At the RPBE//rev-vdW-DF2 level, the reaction Rh(acac)(cod)* → Rh(cyclo[CH2CH2CHCHCH2CHCHCH])(acac)* + H* on Rh(111) precovered with 5.7 CO per nm² (1.57 nm² cell, acac: acetylacetonate, cod: 1,5-cyclooctadiene) (remark: any barrier to entering the layer is left out) shows an energy of the transition state relative to the gas-phase reactant of 2.34 eV.
According to rev-vdW-DF2, *MoCl₄ → *MoCl₃ + *Cl on Mo(110) predosed with aluminum to 14.3 atoms nm⁻² (1.12 nm² cell) (remark: this method missed its lab check on clean surfaces' barriers; further bonds break past the saddle) has an energy of the transition state relative to the gas-phase reactant of -3.17 eV and an energy of the transition state less that on the clean surface, both relative to the gas of 2.41 eV.
At the r²SCAN+rVV10//rev-vdW-DF2 level, the loss of one H atom from adsorbed (CH₃)₃CNH₂ to the Ru(0001) surface, leaving CH₃C(CH₂)(CH₃)NH₂* and H*, at a CH₂CHCH₂ precoverage of 2.9 per nm² (1.02 nm² cell) (remark: the same calculation in rev-vdW-DF2 missed its lab check on clean surfaces' barriers; any barrier to entering the layer is left out) shows an energy of the transition state relative to the gas-phase reactant of -0.52 eV.
According to rev-vdW-DF2, the reaction Ir(C2H4)2(acac)* → Ir(CH3C(O)CC(CH3)O)(C2H4)2* + H* on Ir(111) precovered with 11.2 Al per nm² (1.61 nm² cell, acac: acetylacetonate) (remark: this method missed its lab check on clean surfaces' barriers; the barrier may be too high, as the path starts above the reactants' lowest state; the surface itself rearranges; the search may have missed a lower arrangement of the layer) has an energy of the transition state relative to the gas-phase reactant of -1.79 eV.